{"formula": "Rb3NbSeTe3", "sg": "R3m", "case": "neutral Nb vacancy, 32-atom supercell", "xc": "DD-r2SCANH", "calculated largest energy gap near the Fermi level [eV]": 1.615, "calculated energy gap between occupied and unoccupied states [eV]": 1.615, "total magnetic moment per cell [μ_B]": 1, "maximum site-projected spin moment [μ_B]": 0.172}
{"formula": "YCuBi2(100)", "sg": "P4/nmm", "case": "4.5 Å thick film", "xc": "HSE06", "calculated lowest direct bandgap [eV]": 0.587}